amorphous Co65Ta35 (a-Co65Ta35), quenched from the melt, started from a ferromagnetic spin configuration; LDA on PBEsol geometries (remark: from only two cells; a learned potential made the glass); mean local moment magnitude: 0.02 Bohr magnetons; maximum local moment size: 0.49 Bohr magnetons